Crystal & Symmetry & System & Theory & Coherence fraction κ_C/κ_L at 300 K (MLIP, BTE) [%] & Fraction of the scattering of heat-carrying phonons arising from four-phonon (4ph) processes at 300 K in a Boltzmann transport calculation with a machine learning interatomic potential (MLIP) [%] & Phonon mean free path at 50% cumulative lattice thermal conductivity at 300 K (BTE, machine-learning potential) [nm] & MLIP lattice thermal conductivity in the a direction at 300 K from the phonon BTE [W/(m·K)] & Lattice thermal conductivity along the b axis at 300 K from the Boltzmann transport equation with a machine-learning potential [W/(m·K)] & κ_L along c at 300 K (MLIP-BTE) [W/(m·K)] & experiment \\
\hline
Rh₂WO₆ & P4₂/mnm, #136 & temperature: 300 & Boltzmann equation in PET-MAD, on a structure that the potential relaxed and DFT didn't & 2.00 & 4.0 & 85.9 & 23.43 & 23.43 & 18.03 & - \\
TlGaAl2S5 & Pna21 & temperature: 300 & Boltzmann equation in PET-MAD, on a structure that the potential relaxed and DFT didn't & 50.00 & 15.0 & 1.3 & 0.35 & 0.42 & 0.62 & - \\
Lu₆WO₁₂ & R3̄, #148 & temperature: 300 & Boltzmann equation in PET-MAD, on a structure that the potential relaxed and DFT didn't & 12.82 & 10.2 & 27.8 & 3.38 & 3.38 & 5.08 & - \\
HgSbO₃ & P4₁2₁2, #92 & temperature: 300 & Boltzmann equation in PET-MAD, on a structure that the potential relaxed and DFT didn't & 48.44 & 10.2 & 2.3 & 0.96 & 0.96 & 1.21 & - \\
Al₂SiO₅ & P1̄, #2 & temperature: 300 & Boltzmann equation in PET-MAD, on a structure that the potential relaxed and DFT didn't & 3.93 & 2.1 & 61.3 & 19.95 & 21.99 & 22.06 & Al2SiO5 (sillimanite, Pnma): thermal conductivity 9.09 W/(m K) (polycrystal, 298 K), thermal conductivity 9.11 W/(m K) (298 K) \\
CaO (calcium oxide) & Fm3̄m, #225 & temperature: 300 & Boltzmann equation in PET-MAD, on a structure that the potential relaxed and DFT didn't & 0.52 & 10.5 & 29.2 & 26.26 & 26.26 & 26.26 & CaO (rock salt, Fm-3m): thermal conductivity 29 W/(m K) (293 K) \\
Mg2TeSe & P-4m2 & temperature: 300 & Boltzmann equation in PET-MAD, on a structure that the potential relaxed and DFT didn't & 0.30 & 15.8 & 100.0 & 15.37 & 15.37 & 13.23 & - \\
LaSbSiO₆ & P312, #149 & temperature: 300 & Boltzmann equation in PET-MAD, on a structure that the potential relaxed and DFT didn't & 2.29 & 4.0 & 27.4 & 9.17 & 9.17 & 8.60 & - \\
MgTa₂O₄ & Pnnm, #58 & temperature: 300 & Boltzmann equation in PET-MAD, on a structure that the potential relaxed and DFT didn't & 0.39 & 3.3 & 80.4 & 49.46 & 10.77 & 56.06 & - \\
ThRu4As12 & Im-3 & temperature: 300, grain: 50 & Boltzmann equation in PET-MAD, on a structure that the potential relaxed and DFT didn't & 6.87 & 7.7 & 18.9 & 3.59 & 3.59 & 3.59 & - \\
FeAlF5 & C2/c & temperature: 300 & Boltzmann equation in PET-OMat, on a structure that the potential relaxed and DFT didn't & 17.29 & 17.5 & 3.1 & 3.04 & 3.65 & 4.92 & - \\
KLuMg6Se2S6 & P-3m1 & temperature: 300 & Boltzmann equation in PET-MAD, on a structure that the potential relaxed and DFT didn't & 3.00 & 11.0 & 31.4 & 11.57 & 11.57 & 2.09 & - \\
CuGa₂AsSe₂ & I4̄m2, #119 & temperature: 300 & Boltzmann equation in PET-MAD, on a structure that the potential relaxed and DFT didn't & 1.12 & 14.4 & 120.6 & 9.58 & 9.58 & 6.30 & - \\
Ni₂PO₄F & P2₁/c, #14 & temperature: 300 & Boltzmann equation in PET-OMat, on a structure that the potential relaxed and DFT didn't & 57.32 & 11.4 & 3.3 & 1.28 & 1.10 & 1.31 & - \\
Mg₂CdPo₃ & Cmc2₁, #36 & temperature: 300 & Boltzmann equation in PET-MAD, on a structure that the potential relaxed and DFT didn't & 1.83 & 22.0 & 106.2 & 2.95 & 3.41 & 4.05 & - \\
AgAuSb₂Te₂ & Cc, #9 & temperature: 300 & Boltzmann equation in PET-MAD, on a structure that the potential relaxed and DFT didn't & 7.61 & 15.5 & 20.6 & 1.12 & 0.54 & 1.22 & - \\